Compound	Space group	Case	Theory	Remark	Result
YRhIn2	Cmcm, #63	-0.8% isotropic strain within the (100) plane	CHGNet 0.3.0 (machine-learned potential)	-	lowest optical phonon at the zone centre (negative if imaginary) 43.48 cm⁻¹
WC-type HfS	P-6m2, #187	-2.4% isotropic strain within the (11-20) plane	DFT-HSE06	-	density of states within about 0.2 eV of the Fermi level 0.039 states/eV per atom
Ga4SnSb2Te	I-42m	-	DFT (LDA)	-	energy of formation -0.1 eV/atom
In2AlGaN2Sb2	Pm, #6	-	DFT-r2SCAN	without LO-TO splitting	top optical phonon 825 cm-1